* rock-salt holmium mononitride: revTPSS heat of formation -1.8 eV/atom [experiment: formation enthalpy -356 kJ/mol (rock salt)]